Crystal & Symmetry & Case & Theory & Remark & Result \\
\hline
SnMoSSe3 & Pm & - & rVV10 & doubtful: the average over energy may be far from the value at the Fermi level itself, and can even change the other way & density of states within about 0.2 eV of the Fermi energy 0.340 states/eV per atom \\
RhV4Nb & F-43m, no. 216 & - & DFT (LDA) & - & density of states within about 0.2 eV of the Fermi energy 1.230 states/eV per atom \\
RhTi & P4/mmm, no. 123 & shear strain of +1.5% between the [100] and [001] directions & mBEEF & - & density of states within about 0.2 eV of the Fermi energy 1.084 states/eV per atom; average Fermi velocity 3.713 10⁵ m/s; ΔE vs. the undeformed cell 0.435 meV per atom; shear stress 0.716 GPa \\
Pt3Fe5 & C2/m, no. 12 & - & AM05 & - & density of states within about 0.2 eV of the Fermi energy 0.886 states/eV per atom; spin polarization near the Fermi level -51.76 %; max. atomic spin moment ms 2.734 μ_B \\
Au3SiTe4 & I-42m, no. 121 & - & DFT-r2SCAN & - & density of states within about 0.2 eV of the Fermi energy 0.469 states/eV per atom \\
InNaAs & C2/m, no. 12 & +1% biaxial strain parallel to (001) & TM & - & density of states within about 0.2 eV of the Fermi energy 0.082 states/eV per atom \\
WVHf2C4 & C2/m, no. 12 & at the lattice parameters of Hf2NbWC4 & LAK & - & density of states within about 0.2 eV of the Fermi energy 0.369 states/eV per atom \\
Pt3RhLa2Ge4 & P-4m2, no. 115 & at the lattice parameters of La2RhPt3Si4 & DFT-r2SCAN & doubtful & density of states within about 0.2 eV of the Fermi energy 0.530 states/eV per atom \\
Ga2In & I4/mmm, no. 139 & - & BEEF-vdW & - & density of states within about 0.2 eV of the Fermi energy 0.412 states/eV per atom; average Fermi velocity 10.74 10⁵ m/s \\
SnPt2Si2 & P63/mmc, no. 194 & - & HSE03+SOC & - & density of states within about 0.2 eV of the Fermi energy 0.238 states/eV per atom \\
Au3CuEu2Si4 & C222, no. 21 & - & DFT-PBEsol & - & density of states within about 0.2 eV of the Fermi energy 1.159 states/eV per atom; spin polarization near the Fermi level 76.43 %; max. atomic spin moment ms 6.445 μ_B \\
PdNiPtSi2 & Pmc21 & +2.4% biaxial strain in the (100) plane & DFT-PBEsol & - & density of states within about 0.2 eV of the Fermi energy 0.186 states/eV per atom; ΔE vs. the undeformed cell 9.571 meV per atom; mean in-plane stress σ∥ (positive = tensile) 4.941 GPa \\